Calculated properties

According to DFT (r2SCAN), Mg5PdAu2In2 (space group P4/mbm) has a quadrupole coupling size (Au) of 94.0 MHz and a highest NQR line (Au) of 54.2 MHz.